First-principles data

CuAl (C2/m), randomly placed Cu vacancies, 3.0 per 100 lattice sites, or 6% of the Cu sites / r²SCAN on PBEsol geometries / density of states at the Fermi level: 0.22 states/(eV atom)
Ru (elemental ruthenium) (P63/mmc), isolated [2-1-10] wire in vacuum, 0.94 nm in diameter,, 14 atoms per repeat / PBEsol on rescaled r²SCAN geometries (remark: functionals differ widely on its moments; its moments gain little, and may vanish with more k-points) / density of states at the Fermi level: 1.61 states/(eV atom)
Pt (platinum) (Fm-3m), isolated [100] wire in vacuum, 1.01 nm in diameter,, 21 atoms per repeat / RPBE on rescaled PBEsol geometries / density of states at the Fermi level: 2.01 states/(eV atom)
PtSi (Pnma), randomly placed Pt atoms on Si sites, 12.0 per 100 lattice sites, or 24% of the Si sites / DFT (PBEsol) (remark: the perfect host distorts too; the lattice partly rebuilt itself on relaxing; a cell changed shape, which a film might not allow) / density of states at the Fermi level: 0.38 states/(eV atom)
Mo (Im-3m), randomly placed interstitial N atoms, 3.0 per 100 lattice sites / r²SCAN on PBEsol geometries / density of states at the Fermi level: 0.59 states/(eV atom)
CuAl2 (copper dialuminide) (I4/mcm), N atoms randomly occupying interstitial sites, 6.2 per 100 lattice sites / DFT (PBEsol) / density of states at the Fermi level: 0.29 states/(eV atom)
NiSi (nickel monosilicide) (Pnma), freestanding 0.84-nm-thick (001)-oriented thin film, 12 atomic layers, both faces Si-terminated and cut 0.59 Å above the next Ni layer, with 5.9 N atoms/nm² adsorbed in an ordered layer on the top face / RPBE on rescaled r²SCAN geometries / electronic density of states D(E_F) per atom of the conducting material: 0.506 states/(eV atom)
ZrN (zirconium(III) nitride) (Fm-3m), random substitution of nitrogen by chlorine, 5.8 per 100 lattice sites, or 12% of the N sites / r²SCAN on PBEsol geometries / density of states at the Fermi level: 0.34 states/(eV atom)
NiAl (nickel monoaluminide) (Pm-3m), antisite mixing between the sublattices, long-range order parameter 0.51, where 1 is ordered and 0 random / LDA on PBEsol geometries (remark: a cell changed shape, which a film might not allow) / density of states at the Fermi level: 0.44 states/(eV atom) / excess energy per atom over the defect-free crystal: 0.235 eV atom⁻¹
CoSi (cobalt monosilicide) (P213), freestanding 1.1-nm-thick (100)-oriented thin film, 20 atomic layers, both faces Co/Si-terminated and cut 0.87 Å above the next Co/Si layer, with 5.2 H atoms/nm² adsorbed in an ordered layer on the top face / RPBE on rescaled r²SCAN geometries (remark: functionals differ widely on its moments) / electronic density of states D(E_F) per atom of the conducting material: 0.681 states/(eV atom)
MoP (molybdenum monophosphide) (P-6m2), freestanding 1.12-nm-thick (10-10)-oriented thin film, 8 atomic layers, unlike faces with the top one P-terminated, with 9.7 H atoms/nm² adsorbed in an ordered layer on the top face / PBEsol on rescaled r²SCAN geometries / electronic density of states D(E_F) per atom of the conducting material: 0.536 states/(eV atom)
W (wolfram) (Im-3m), random substitution of tungsten by aluminum, 3.0 per 100 lattice sites / DFT (PBEsol) / density of states at the Fermi level: 0.42 states/(eV atom)
TaN (tantalum(III) nitride) (P-6m2), isolated [0001] wire in vacuum, 1.07 nm in diameter,, 24 atoms per repeat, as Ta12N12 / r2SCAN meta-GGA (remark: magnetic here, unlike the bulk, perhaps spuriously; functionals differ widely on its moments) / density of states at the Fermi level: 0.279 states/(eV atom)
NbSi2 (niobium disilicide) (P6222), antisite mixing between the sublattices, long-range order parameter 0.90, where 1 is ordered and 0 random / r²SCAN on PBEsol geometries / density of states at the Fermi level: 0.35 states/(eV atom) / excess energy per atom over the defect-free crystal: 0.136 eV atom⁻¹
TiSi2 (titanium disilicide) (Fddd), freestanding 1.07-nm-thick (001)-oriented thin film, with a the shortest axis and c the longest, 5 atomic layers, with 5.1 N atoms/nm² adsorbed in an ordered layer on the top face / PBEsol on rescaled r²SCAN geometries / electronic density of states D(E_F) per atom of the conducting material: 0.442 states/(eV atom)
Cu (copper) (Fm-3m), freestanding 0.76-nm-thick (110)-oriented thin film, 6 atomic layers, with 5.5 N atoms/nm² adsorbed in an ordered layer on the top face / RPBE on rescaled r²SCAN geometries / electronic density of states D(E_F) per atom of the conducting material: 0.241 states/(eV atom)